First-principles data

| Formula | Space group | Case | Method | Remark | Work function [eV] |
|---|---|---|---|---|---|
| Ti2NbC | #12 | (110) facet, 10.3-Å-thick slab | GGA-PBEsol | - | 3.38 |
| MgPd3P | #11 | (010) facet, 5.9-Å-thick slab | HSE | - | 4.23 |
| ZrTiSnS6 | - | bromine incorporated on the sulfur sublattice (site 1 of 2) in a sheet, substitution level 1/24 | r2SCAN+rVV10 | - | 5.80 |
| Co2PdSi2 | #127 | (100) facet, 13.2-Å-thick slab | HSE | doubtful: the cells may be in different spin or electronic states, so their differences needn't come from the stated change | 4.52 |
| Zr2Co2Au | #127 | (100) facet, 3.4-Å-thick slab | r²SCAN | - | 3.87 |
| CoPdNi3 | #160 | (11-20) facet, 3.8-Å-thick slab | r²SCAN | - | 4.42 |
| Ca5Zn4Ga | #123 | (101) facet, 10.6-Å-thick slab | GGA-PBEsol | - | 3.10 |
| TaRu3 | #194 | (0001) facet, 8.7-Å-thick slab | r²SCAN | - | 4.55 |
| La2PtGa | #11 | (010) facet, 8.6-Å-thick slab | GGA-PBEsol | - | 3.15 |
| ZrPdIn2 | - | slab model of the (001) surface, slab thickness of about 10 Å, indexed in the ordered cell, In atoms nearest the surface replaced with Ga | r²SCAN | - | 4.27 |
| ScPtAg | #129 | (100) facet, 8.7-Å-thick slab | GGA-PBEsol | - | 3.86 |
| Hf3GaN | #63 | (110) facet, 6.4-Å-thick slab | HISS | - | 3.63 |
| MgHf2In3 | Cmmm | (100) surface, 6.2 Å film | HSE | - | 4.10 |
| Ge2AlTaO6 | - | copper incorporated on the germanium sublattice in a sheet, substitution level 1/6 | GGA-PBEsol | doubtful | 5.86 |
| VWGeSi3 | #99 | (110) facet, 11.3-Å-thick slab | r2SCAN+SOC | - | 4.20 |
| Zr3C | - | slab model of the (11-20) surface, thickness of about 8 Å, with substitution of the outermost Zr by Ti | GGA-PBEsol | - | 3.44 |